Computed values

Within DFT-r2SCAN, cubic double perovskite BiKRb2F6 (110) (top layer 2 F, then Rb2KBiF2) is found to have an energy of filled surface states above the top of the valence band of 0.35 eV, an empty surface state depth below EC of 0.28 eV and a mean tensile surface stress (τ11 + τ22)/2 of -0.1 N/m.
P_Ge in Ge5Si11 in P1 (site 1a: 0.0 0.87 0.37) was studied in DFT-HSE06 (remark: further charges may be stable), where its (+1/0) level relative to the valence band maximum equals 1.05 eV and its (+1/0) level's depth below the conduction band minimum equals 0.02 eV.